With HSE, we obtain for a (100)-oriented surface of InPt2Y2 in P4/mbm, #127 (3.8 Å thick) a work function Φ of 2.75 eV. Calculations on Co substituting for Al in Hf3AlN in Cmcm (1 in 6) with r²SCAN yield a length of lattice vector a of 3.304 Å, a lattice parameter b of 11.31 Å, a c-axis length of 8.796 Å, an average nearest-neighbor distance at the 8-coordinate dopant site of 2.758 Å and a volumetric strain based on volume per atom of -1.134 %.